crystal, space group, system, method, remark, result
La5Sb3Br, "P6_3/mcm, hexagonal", "(0001) surface plane, terminated by Br (out of La2Br) over La3Sb3", r2SCAN+rVV10, -, electron work function 3.41 eV
defect-spinel Al2S3, -, "substitutional Mg impurity at the Al site, on the 8e position, fractional coordinates 0, 0.25, 0.2", r2SCAN with HSE06 band edges, further charges may be stable, emission FWHM at 300 K for electron capture in charge state 0 0.50 eV
BaCu2GeSe4, P3121, Sb on Ge's site, r2SCAN+rVV10 with HSE06 band edges, -, (0/+) CTL above the VBM 0.87 eV; donor ionization energy (0/+) 0.80 eV; acceptor ionization energy (-/0) 1.22 eV; (-/0) CTL below the CBM 0.45 eV
NbSe2, "R-3m, rhombohedral", -, r2SCAN+rVV10, -, net moment μ_net of the free-standing layer 0.43 μB per formula unit; out-of-plane distance between a layer's outermost nuclei 3.29 Å; relaxation strain of the exfoliated layer 0.4 %; interlayer spacing in the crystal 6.45 Å; closest atomic contact between neighboring layers 3.73 Å